Calculated properties

According to r²SCAN, orthorhombic ZrMnGe (Pnma) has a total magnetic moment per atom of 0.00 μB/atom.

At the r²SCAN level, tetragonal CaZnP2 (P4/mmm) shows a density ρ of 3.35 g/cc, an E_hull (compound itself excluded from the hull) of 738 meV atom⁻¹, an atomisation energy per atom of 2.73 eV atom⁻¹ and an electronic density of states at the Fermi level N(EF) of 0.59 per eV per atom.

According to r²SCAN, tetragonal KNaAgPS4 (I-4) has an enthalpy of formation of -0.85 eV atom⁻¹.

At the vdW-DF-cx level, monoclinic Sb2OSe2 (C2) shows a density ρ of 6.10 g/cc and an electronic density of states at the Fermi level N(EF) of 0.00 per eV per atom.